Computed values

With AFQMC, we obtain for CuAu-ordered copper aluminum selenide in No. 115 a cohesive energy of the solid of 3.905 eV atom⁻¹.
Calculations on MoRuHg in I4mm with DFT (LDA) yield a volume of 16.0 Å^3/atom.
With hybrid DFT (HSE06), we obtain for Rh₃Cu₂In in No. 123 a D(E) averaged from about 0.2 eV below to about 0.2 eV above E_F of 0.473 states/eV per atom, a degree of spin polarisation around E_F of -58.39 % and a largest local spin magnetic moment μ_spin of 1.193 Bohr magnetons.
With hybrid DFT (HSE06), we obtain for calcium titanium trioxide in No. 148 an enthalpy of formation of -3.28 eV atom⁻¹. As measured, CaTiO3 (perovskite, Pnma) has a formation enthalpy of -397 kcal/mol (298 K).